Calculated properties

Calculations on an O atom (of a hydroxyl; neighbours In at 2.13 Å (which has 5 O), In at 2.14 Å (6 O); H at 0.965 Å; 0.96 Å from the defect) at interstitial H (charge +1; as a hydroxyl; nearest metals In at 2.6 Å, In at 2.7 Å, Zn at 3.0 Å, Zn at 3.6 Å and Zn at 3.8 Å) in InGaZnO4 in a low-density amorphous state at 4.75 g/cm³ (1 eV broadening, energy scale calibrated to ZnO's measured peak) with LAK with a full core hole on r²SCAN geometries (remark: such values missed their lab check; a learned potential made the glass) yield an onset of the O K-edge absorption (where the cross-section reaches 0.25 Mb) of 532.97 eV, a centroid of the O K-edge absorption (over 528 to 548 eV) of 539.03 eV, a peak energy of the O K-edge absorption (1st of 2 peaks) of 534.6 eV and a peak energy of the O K-edge absorption (2nd of 2 peaks) of 541.9 eV.